Calculations on tricarbonyl(2,3-dimethylbutadiene)ruthenium adsorbed on methylated amorphous SiO2 with 2.8 Si-CH3/nm² and 1.4 OH/nm² (model of SiOCH) (1.45 nm² of surface per supercell) with ωB97M-V//r2SCAN+rVV10 (remark: not checked against measurements; one patch of a glass that a learned potential made; the slab may have a lower form) yield a molecular adsorption energy (negative if bound) of -0.72 eV.